When an ordered monolayer of the amine C4H11N (R-NH2 → RNH2*, R = butyl) on bare monoclinic ZrO2(-111) is calculated with r2SCAN+rVV10 on rev-vdW-DF2 geometries (remark: not checked against measurements; a small difference, which magnifies errors), the differential reaction energy per molecule from 2.25 to 4.51 molecules/nm² (negative = favorable) is -1.1 eV.

When a Ga atom (bonded to 5 O; 3.09 Å from the defect) at an O vacancy (charge 0; the missing O was bonded to 1 In, 1 Ga and 1 Zn; nearest metals Ga at 1.4 Å, Zn at 1.6 Å, In at 2.4 Å, Ga at 3.1 Å and In at 3.4 Å) in amorphous In-Ga-Zn-O (In:Ga:Zn = 1:3:2) is calculated with r²SCAN (remark: not checked against measurements; a learned potential made the glass; with the core hole its sign may differ), the initial-state ΔBE(Ga 1s) vs. the Ga mean in the defect-free film is -0.01 eV and the initial-state Ga 1s core-level shift (CLS) from the same atom's binding energy in the pristine structure is 0.06 eV.

We ran HSE06 on an O vacancy near the interface of amorphous Al2O3 on amorphous InGa3Zn2O8 (0.3 Å into the amorphous InGa3Zn2O8 from interface 1, at a site bonded to 1 Al + 1 Ga + 1 Zn) (remark: one site in one model; one charge is only metastable; the glass itself may hold the carrier; includes a wider rearrangement of the stack; not converged with the cell's size; a lower structure may be missing; this method missed its lab check; includes rebonding) and found that its energy of the vertical +1 → +2 charge transition level measured from the valence band edge of amorphous InGa₃Zn₂O₈ is 0.57 eV, its reorganisation energy released in charge state +2 after vertical charge transition from +1 is 3.13 eV and its mass-weighted structural difference between the equilibrium geometries in charge states +2 and +1 is 12.0 amu^½ Å.

We ran r2SCAN on HSE06 geometries on interstitial Fe in beta-Si3N4 (P63/m) (charge -2, spin 1, about Cs symmetry, nucleus: N with 3 Si at 1.70 to 1.89 Å and 1 Fe at 2.37 Å, 2.37 Å from the atom with the most spin, mean of 2 alike) and found that its ¹⁴N quadrupole coupling constant e²qQ/h is -1.66 MHz and its spin density integrated over the atom's Voronoi cell is 0.019 electrons.

When gaseous RhMeF (name: fluoro(methyl)rhodium) is calculated with ωB97X-D3(BJ), the interatomic distance d(Rh-C) is 1.965 Å, the interatomic distance d(Rh-F) is 1.890 Å and the carbon–rhodium–fluorine angle is 106 °.

When O at the Σ3 (110) twist grain boundary in bcc Mo (one solute atom per 0.84 nm²) is calculated with r²SCAN (remark: only its sign was checked against measurements), the free-surface minus interface segregation energy per solute atom (Rice-Wang, negative = embrittling), with the most stable site on either fracture surface is -2.61 eV and the ΔW_sep (solute at its lowest-energy fracture-surface site) is -0.50 J m-2.

We ran r2SCAN+rVV10 on O-precovered Ru(0001) (θ_O = 0.25 ML, hcp hollows, 2×2) with Cl adsorbed at 15.9 atoms/nm² (1.01 nm² cell) (remark: a rebuilt layer, which a real surface needn't reach) and found that its mean q_Bader(Ru) before modification, lifted surface Ru bonded to 6 added Cl atoms is 0.11 e, its average Bader charge after modification on lifted surface Ru bonded to 6 added Cl is 1.05 e, its average length of the intact Ru–Ru back bonds before surface modification, for a lifted surface Ru that binds 6 added Cl is 2.700 Å and its mean interatomic distance r(Ru–Ru) in the intact back bonds once the surface is modified, for a lifted surface Ru with 6 added Cl attached is 2.697 Å.

When polar orthorhombic (Pca21) ZrO₂ with Y on 12.5% of the cation sites and compensating vacancies on 3.12% of the O sites ((111) film at +2% biaxial strain, one quasi-random Zr28Y4O62 cell) is calculated with r²SCAN (remark: not checked against measurements; the polar phase is strongly distorted; a more distorted form of the stress-free polar phase is lower), the orientationally averaged ε∞ is 4.81.

When a vacancy of N next to interstitial H in Si2N2O (Cmc21) (charge -1, spin 1/2, about C1 symmetry, nucleus: N with 3 Si at 1.71 to 1.81 Å, 1.81 Å from the atom with the most spin) is calculated with r2SCAN on HSE06 geometries (remark: this charge is never the stable one), the ¹⁴N quadrupole coupling constant e²qQ/h is -2.13 MHz and the spin density integrated over the atom's Voronoi cell is 0.059 electrons.

We ran PBE0-D3(BJ)//ωB97X-D3(BJ) on the gas-phase DEA channel Pt(OH) + e⁻ → Pt⁻ + OH (remark: not checked against measurements) and found that its thermochemical threshold Eth(0 K) is 1.06 eV.

We ran rev-vdW-DF2 on splitting of chemisorbed AlHI₂ into adsorbed AlHI and an iodine adatom on Al-terminated Al₃Ta(110) (remark: this method puts whole depositions too far uphill) and found that its ΔE_rxn (species adsorbed separately) is 0.51 eV.

When Hf-site Sn in hafnon (HfSiO₄) (in its lowest form at each charge) is calculated with HSEsol (remark: not checked against measurements), the (0/2-) thermodynamic transition level above the valence band edge is 5.29 eV, the ∂(ε(0/-2) − E_VBM)/∂P is 60 meV/GPa and the d[EC − ε(0/-2)]/dP is -38 meV/GPa.